Simulation summary

We ran vdW-DF-cx on Pb_Bi (site 3 of 4) in Bi4ScSbTe9 (Cm) (1 in 12) (remark: doubtful: it includes the strain energy of another functional's geometry) and found that its substitutional energy is 0.10 eV.
When a neutral Zr-on-Fe antisite in CaZrFe4Si4 (P4/mmm) (40-atom cell) is calculated with r²SCAN (remark: doubtful: the cell isn't fully relaxed), the DOS near EF (about ±0.4 eV) is 0.471 states/eV per atom, the spin polarisation in the vicinity of the Fermi level is -11.02 %, the net spin magnetization integrated over the cell is 34.7 Bohr magnetons and the maximum local spin moment is 2.558 Bohr magnetons.
We ran HSE06 on a (110)-oriented surface of niobium vanadium carbide (Nb2V2C3) (C2/m) (8.7 Å film) and found that its workfunction is 3.03 eV.
When neutral Fe_i in sodium iron selenide (Na2FeSe2) (Ibam) (30-atom cell, from the pure elements) is calculated with PBEsol (remark: not the ground state), the energy of formation is 2.09 eV.
When NaCP (Pmmn) is calculated with SCAN0, the calculated VBM–CBM gap is 4.11 eV.
When the Cu-Au-Sn compound Cu4AuSn (C2) is calculated with PET-OMAD-S (machine-learned potential), the formation energy is -0.01 eV/atom.
We ran PET-OMat-S (machine-learned potential) on a neutral Ir vacancy (next to 8 Al, 3 Cu and 3 Ir) in IrNi2CuAl4 (Pmm2) (32-atom cell, from the pure elements) and found that its energy of formation is 1.54 eV.
We ran PBEsol on Cu_Ag in silver indium selenide (R-3m) (1 in 7) and found that its substitutional energy is 0.31 eV.
When neutral V_Bi in Mg-Bi compound Mg4Bi3 (I-43d) (28-atom cell, Bi-rich) is calculated with r²SCAN, the energy of formation is 0.14 eV.
When a (010)-oriented surface of Ag-Al compound Ag2Al (Cm) (5.8 Å film) is calculated with LDA (remark: doubtful: it includes the strain energy of another functional's geometry), the surface energy γ is 1.38 J m⁻².
We ran LDA on a (010)-oriented surface of strontium nickel fluoride (SrNiF4) (Cmc21) (7.2 Å film) (remark: not the ground state) and found that its total magnetic moment per atom is 0.33 μ_B/atom.
When neutral V_Ga (site 3 of 3) in Ga3In2AsSb4 (Cm) (30-atom cell) is calculated with r²SCAN (remark: doubtful: the moment doesn't fit the electron count, so bands are partly filled on this k-mesh), the net spin magnetization integrated over the cell is 0.558 Bohr magnetons and the maximum local spin moment is 0.077 Bohr magnetons.
We ran HISS on neutral V_Nb (site 4 of 5) in Nb-W-Fe compound Nb14WFe (P4/mmm) (32-atom cell) and found that its DOS near EF (about ±0.4 eV) is 0.795 states/eV per atom, its spin polarisation in the vicinity of the Fermi level is -1.05 % and its maximum local spin moment is 3.157 Bohr magnetons.
We ran CAM-B3LYP on neutral Ti_Si in TiSiC2 (P-4m2) (32-atom cell) and found that its calculated largest Eg near the Fermi energy is 4.213 eV and its calculated ε(lowest unoccupied) − ε(highest occupied) is 4.213 eV.
When Mg substituting for Al (site 2 of 2) in Ga2AlN3 (Pm) (1 in 8) is calculated with r²SCAN (remark: doubtful), the net spin magnetization integrated over the cell is 0.464 Bohr magnetons and the maximum local spin moment is 0.087 Bohr magnetons.
When a (001)-oriented surface of niobium aluminum carbide (Nb3Al2C) (P4132) (5.3 Å film) is calculated with r²SCAN, the surface energy γ is 2.72 J m⁻².
When the Au-In compound Au3In4 (C2/m) is calculated with PBEsol, the DOS near EF (about ±0.4 eV) is 0.362 states/eV per atom.
When a (101)-oriented surface of RaFAt (P4/nmm) (8.3 Å film) is calculated with HSE06, the calculated VBM–CBM gap is 3.24 eV.
We ran HISS on a (010)-oriented surface of cesium selenide (Fdd2) (19.2 Å film) (remark: doubtful: it includes the strain energy of another functional's geometry) and found that its surface energy γ is 0.06 J m⁻².
When scandium indium gallium oxide (ScInGa2O6) (Imm2) is calculated with HSE06, the InGaO3–ScGaO3 mixing energy (P63/mmc endmembers as reference) is 14.03 meV per atom.
We ran r²SCAN on a neutral Cd-on-Sb antisite in La2Cd2PSbO2 (P4mm) (32-atom cell) and found that its average outward displacement of the defect's nearest neighbors is -0.024 Å and its maximum host-atom displacement is 0.094 Å.
When a neutral Na vacancy in a sheet of NaTaOCl4 (28-atom cell) is calculated with HSE06, the workfunction is 8.53 eV.
We ran PBEsol on a neutral Ag vacancy in Rb2AgCl7 (C2/m) (40-atom cell, from the pure elements) and found that its energy of formation is 2.03 eV.
We ran HSE06 on a neutral Se vacancy (next to 1 Ac, 2 Bi and 3 Na) in Na2AcBiSe4 (P2/m) (32-atom cell) and found that its calculated ε(lowest unoccupied) − ε(highest occupied) is 0.977 eV.
We ran HSE06 on the (010) surface of RbH2OF (Pnma) (4.1 Å film) (remark: doubtful: the cells may differ in a second way, such as a distortion that only some of them made, so their differences needn't come from the stated change) and found that its calculated min. direct gap is 6.580 eV.
We ran PBEsol on Nb_V (site 3 of 3) in V10Si6C (P-31m) (1 in 20) and found that its substitutional energy is -0.16 eV.
We ran PBEsol on Ga_Pb in Cs-K-Mg-Pb compound CsKMgPb (Pm) (1 in 12) and found that its substitutional energy is 1.05 eV.
When a (10-10)-oriented surface of NiAs-type magnesium selenide (10.0 Å film) is calculated with BEEF-vdW, the ionization potential (IP) is 6.33 eV.
We ran PET-MAD-S 1.6 (machine-learned potential) on the (110) surface of half-Heusler TiRhSb (F-43m) (4.3 Å film) and found that its surface energy γ is 1.67 J m⁻².
We ran PBEsol on neutral Si_i in cobalt aluminum silicide (Co3Al3Si) (R-3m) (28-atom cell) and found that its DOS near EF (about ±0.4 eV) is 0.581 states/eV per atom and its maximum local spin moment is 0.000 Bohr magnetons.
When a (010)-oriented surface of tantalum niobium carbide (Ta3Nb2C5) (Immm) (8.9 Å film) is calculated with r2SCAN+rVV10, the DOS near EF (about ±0.2 eV) is 0.293 states/eV per atom.
When a (11-20)-oriented surface of AlGaPAs (P3m1) (7.8 Å film) is calculated with GW (G₀W₀@r2SCAN), the calculated VBM–CBM gap is 2.82 eV.